Computed values

HSE06 on r²SCAN geometries gives an O atom (bonded to 1 In, 1 Ga and 1 Zn; 2.49 Å from the defect) at an O vacancy (charge 0; the missing O was bonded to 1 In, 1 Ga and 1 Zn; nearest metals Zn at 1.7 Å, In at 1.7 Å, Ga at 2.8 Å, In at 3.1 Å and Ga at 3.3 Å) in low-density a-InGaZnO4 model with ρ = 5.24 g·cm⁻³ (remark: such values missed their lab check; a learned potential made the glass) a ¹⁷O quadrupolar coupling constant C_Q of 3.70 MHz. LAK on r²SCAN geometries gives an O atom (of a hydroxyl; neighbours Ga at 1.89 Å (which has 4 O), Ga at 2.00 Å (5 O); H at 0.967 Å; 0.97 Å from the defect) at interstitial H (charge +1; as a hydroxyl; nearest metals Ga at 2.5 Å, Ga at 2.5 Å, Ga at 2.7 Å, Ga at 2.8 Å and Ga at 3.1 Å) in non-crystalline In-Ga oxide of metal composition In:Ga = 1:5 (remark: such values missed their lab check; a learned potential made the glass; the sign means little, as η is near 1) a ¹⁷O quadrupolar coupling constant C_Q of -7.38 MHz and an EFG asymmetry parameter η of 0.94. r2SCAN gives an O atom (bonded to 3 In and 1 Ga; 3.37 Å from the defect) at an O vacancy (charge +2; the missing O was bonded to 3 In and 1 Ga; nearest metals In at 2.1 Å, In at 2.5 Å, In at 2.5 Å, Ga at 2.8 Å and Ga at 3.7 Å) in amorphous In-Ga-Zn oxide (In:Ga:Zn = 3:2:1) (remark: such values missed their lab check; a learned potential made the glass) a ¹⁷O quadrupolar coupling constant C_Q of 1.72 MHz and an EFG asymmetry parameter η of 0.85. HSE06 on r²SCAN geometries predicts that an O atom (bonded to 2 In and 1 Ga; 2.91 Å from the defect) at an O vacancy (charge +2; the missing O was bonded to 3 In and 1 Ga; nearest metals Ga at 2.0 Å, In at 2.3 Å, In at 2.5 Å, In at 2.7 Å and In at 3.3 Å) in non-crystalline In-Ga oxide of metal composition In:Ga = 1:1 (remark: such values missed their lab check; a learned potential made the glass) has a ¹⁷O quadrupolar coupling constant C_Q of 5.44 MHz. LAK on r²SCAN geometries gives an O atom (bonded to 2 In and 2 Zn at 2.01 to 2.29 Å) in amorphous oxide with a metal composition of In:Ga:Zn = 5:1:6 (quenched, defect-free, sample ID 3) (remark: such values missed their lab check; a learned potential made the glass) a ¹⁷O quadrupolar coupling constant C_Q of -3.05 MHz. r2SCAN predicts that an O atom (bonded to 2 In, 1 Ga and 1 Zn at 1.91 to 2.38 Å) in amorphous oxide with a metal composition of In:Ga:Zn = 2:1:3 (quenched, defect-free, sample ID 1) (remark: such values missed their lab check; a learned potential made the glass) has a ¹⁷O quadrupolar coupling constant C_Q of 3.66 MHz and an EFG asymmetry parameter η of 0.73. LAK on r²SCAN geometries predicts that an O atom (bonded to 2 In and 1 Ga; 2.86 Å from the defect) at an O vacancy holding two H (charge 0; as two H on metals; the missing O was bonded to 3 In; nearest metals In at 1.7 Å, In at 2.3 Å, In at 2.3 Å, In at 3.1 Å and In at 3.6 Å) in amorphous In-Ga-Zn oxide (In:Ga:Zn = 10:1:1) (remark: such values missed their lab check; a learned potential made the glass) has a ¹⁷O quadrupolar coupling constant C_Q of 4.92 MHz. HSE06 on r²SCAN geometries gives an O atom (bonded to 1 In and 2 Ga; 2.75 Å from the defect) at an O vacancy (charge +2; the missing O was bonded to 1 In and 2 Ga; nearest metals Ga at 2.3 Å, Ga at 2.4 Å, In at 2.4 Å, Ga at 3.1 Å and Ga at 3.1 Å) in non-crystalline In-Ga oxide of metal composition In:Ga = 2:1 (remark: such values missed their lab check; a learned potential made the glass; the structure isn't a minimum in HSE06; includes a lasting rearrangement of the glass) a ¹⁷O quadrupolar coupling constant C_Q of 6.38 MHz. LAK on r²SCAN geometries gives an O atom (bonded to 2 In and 2 Zn; 2.46 Å from the defect) at interstitial H (charge -1; as H on metal; nearest metals Zn at 1.9 Å, In at 1.9 Å, In at 2.1 Å, In at 3.2 Å and In at 3.3 Å) in amorphous oxide with a metal composition of In:Ga:Zn = 2:2:1 (remark: such values missed their lab check; a learned potential made the glass; usually not the lowest form at this charge) a ¹⁷O quadrupolar coupling constant C_Q of 1.04 MHz. LAK on r²SCAN geometries gives an O atom (bonded to 1 In and 2 Zn; 3.21 Å from the defect) at an O vacancy (charge 0; the missing O was bonded to 2 In and 1 Zn; nearest metals In at 1.7 Å, Zn at 2.0 Å, In at 2.2 Å, In at 3.1 Å and Zn at 3.8 Å) in non-crystalline In-Zn oxide of metal composition In:Zn = 1:1 (remark: such values missed their lab check; a learned potential made the glass) a ¹⁷O quadrupolar coupling constant C_Q of 3.94 MHz. HSE06 on r²SCAN geometries predicts that an O atom (bonded to 3 In; 2.66 Å from the defect) at an O vacancy (charge 0; the missing O was bonded to 4 In; nearest metals In at 1.9 Å, In at 2.0 Å, In at 2.6 Å, In at 2.6 Å and In at 3.6 Å) in amorphous oxide with a metal composition of In:Ga:Zn = 3:1:1 (remark: such values missed their lab check; a learned potential made the glass) has a ¹⁷O quadrupolar coupling constant C_Q of 5.88 MHz. r²SCAN with semicore states predicts that an O atom (bonded to 1 Ga and 2 Zn at 1.81 to 1.96 Å) in amorphous oxide with a metal composition of In:Ga:Zn = 1:3:6 (quenched, defect-free, sample ID 4) (remark: such values missed their lab check; a learned potential made the glass) has a ¹⁷O quadrupolar coupling constant C_Q of 4.78 MHz. LAK on r²SCAN geometries predicts that an O atom (bonded to 3 Ga at 1.90 to 2.01 Å) in Ga2O3 in the amorphous state (quenched, defect-free, sample ID 3) (remark: such values missed their lab check; a learned potential made the glass) has a ¹⁷O quadrupolar coupling constant C_Q of 6.70 MHz. LAK on r²SCAN geometries gives an O atom (bonded to 2 In and 2 Zn; 3.43 Å from the defect) at an O vacancy holding two H (charge +2; as one H on metal and a hydroxyl; the missing O was bonded to 2 In and 2 Zn; nearest metals In at 2.0 Å, Zn at 2.1 Å, In at 2.7 Å, Zn at 3.3 Å and Zn at 3.4 Å) in non-crystalline In-Zn oxide of metal composition In:Zn = 2:1 (remark: such values missed their lab check; a learned potential made the glass) a ¹⁷O quadrupolar coupling constant C_Q of 2.66 MHz. LAK on r²SCAN geometries predicts that an O atom (bonded to 2 Ga and 1 Zn; 3.26 Å from the defect) at interstitial H (charge +1; as a hydroxyl; nearest metals Ga at 2.3 Å, Ga at 2.5 Å, Zn at 2.7 Å, Ga at 3.3 Å and In at 3.3 Å) in amorphous oxide with a metal composition of In:Ga:Zn = 2:1:2 (remark: such values missed their lab check; a learned potential made the glass; includes a lasting rearrangement of the glass; the sign means little, as η is near 1) has a ¹⁷O quadrupolar coupling constant C_Q of -3.98 MHz. HSE06 on r²SCAN geometries predicts that an O atom (bonded to 2 Ga and 2 Zn; 2.82 Å from the defect) at interstitial H (charge +1; as a hydroxyl; nearest metals Zn at 2.2 Å, Ga at 2.4 Å, Zn at 2.4 Å, In at 2.6 Å and In at 2.8 Å) in amorphous oxide with a metal composition of In:Ga:Zn = 2:1:1 (remark: such values missed their lab check; a learned potential made the glass; the sign means little, as η is near 1) has a ¹⁷O quadrupolar coupling constant C_Q of 2.44 MHz.